Simulation summary

HISS run on cubic yttria [Ia3̄], yttrium monovacancy, on the Y site with 6 O neighbours at a mean 2.28 Å, net spin 0 μB at charge -1 and 1 μB at charge -2, in a metastable form at charge -2 (remark: one charge is never the lowest (negative U); a lower electronic state was found; such values missed their lab check) finished: Franck–Condon energy E_FC in final charge state -1, from the ground-state geometry of initial charge state -2 = 3.38 eV
HSE run on interstitial oxygen near the interface between SiO₂ and Si(111), 6.2 Å into the amorphous SiO2 from interface 1, bonded to 2 Si at charge 0, bonded to 2 Si at charge -2 (remark: one site in one model; its depth differs with its charge) finished: net magnetic moment (spin only) in charge state -2 = 0.00 μB, shortest bond length of the O atom, to Si, charge state -2 = 1.584 Å, IAO atomic charge of O for the defect in charge state -2 = -0.95 e
r²SCAN on HSE06 geometries run on MgO [Fm-3m], Zn on Mg's site, charge +1, spin 1/2, about D2h symmetry, nucleus: Mg with 6 O at 2.06 to 2.23 Å, 2.23 Å from the atom with the most spin, mean of 2 alike (remark: the isotropic part lacks core polarization) finished: isotropic HFCC of magnesium-25 = 1.00 MHz, anisotropic ²⁵Mg hyperfine coupling constant b (A∥ = a + 2b) = -0.24 MHz
LAK on r²SCAN geometries run on non-crystalline In-Ga oxide of metal composition In:Ga = 2:1, O atom (bonded to 3 In; 3.27 Å from the defect) at interstitial H (charge -1; as H on metal; nearest metals Ga at 1.6 Å, In at 2.1 Å, In at 2.6 Å, In at 3.2 Å and In at 3.5 Å) (remark: such values missed their lab check; a learned potential made the glass; usually not the lowest form at this charge) finished: nuclear quadrupole coupling constant C_Q of ¹⁷O = 4.39 MHz